According to HSE06 on r²SCAN geometries, 1.4×10²¹ cm⁻³ Si-doped InAlP2 (P-4m2 host, In-site dopant fraction 12.5%) (neutral dopants arranged periodically in an ordered alloy, fixed undoped r2SCAN cell, without spin-orbit interaction) (remark: not checked against measurements) has a doping-induced valence band edge shift (aligned at the host cores) of -0.086 eV, a spectral weight PKm(k) of the valence band edge state of 91 %, a Si-projected weight of the valence-band edge of 0.4 %, a doping-induced conduction band edge shift (aligned at the host cores) of -0.199 eV, an unfolded spectral weight of the conduction band minimum of 92 % and a proportion of the CBM wavefunction residing on Si of 7.8 %.